First-principles data

With DD-RSH-CAM, we obtain for Hf3SnO8 [I-42m, No. 121] (biaxial ε_∥ = +1.2%, (001) plane) a calculated band gap of 6.54 eV.

With r²SCAN, we obtain for Na2HgSnSe2S2 [C2, No. 5] a calculated band gap of 1.76 eV.

With HSE06, we obtain for Sr2AuBiO6 [C2/m, No. 12] (biaxial ε_∥ = +1.6%, (010) plane) a calculated band gap of 2.89 eV.

Calculations on CaHfGeO5 [C2/c, No. 15] with AM05 yield a mean electron mass of 0.44 electron masses.

Calculations on B2 CoFe (biaxial ε_∥ = -3%, (111) plane) with HSE06 yield a calculated band gap of 0.00 eV. Experimentally, unstrained CoFe (phase not stated) has a band gap of 0 eV (metallic, no gap).

Calculations on Ta4Nb [R-3m] with HSE06 yield an energy of formation of -0.01 eV per atom.

Calculations on MgZrCo4 [F-43m, No. 216] with PBEsol+SOC yield a density of states within about 0.2 eV of the Fermi level of 1.280 states/eV per atom, a largest spin moment on one atom of 1.028 μB and a largest orbital moment on one atom, in size of 0.073 μB.

Calculations on ScGa2AlN4 [Pmm2, No. 25] with N12 yield a shear modulus (Hill average) of 81.80 GPa, a Young's modulus (Hill average) of 213.0 GPa, a Poisson's ratio (Hill average) of 0.302, a longitudinal speed of sound in a polycrystal of 7.761 km/s and a transverse speed of sound in a polycrystal of 4.134 km/s.

Calculations on FrNa2TaO4 [I-42m, No. 121] with HSE06 yield a volume of 18.8 Å³ per atom.

With GGA-PBEsol, we obtain for K2HfRuO6 [Fm-3m, No. 225] a net moment of 0.02 μB per atom.

Calculations on EuFeCoP2 [I-4m2, No. 119] with GGA-PBEsol yield a lattice constant a of 3.699 Å, a lattice constant c of 10.66 Å, a density of 7.488 g/cm³ and a mean distance to the nearest neighbour of 2.348 Å.

With HSE06, we obtain for TaPt [P4/mmm] (remark: doubtful: it includes the strain energy of another functional's geometry) an energy of formation of -0.77 eV per atom.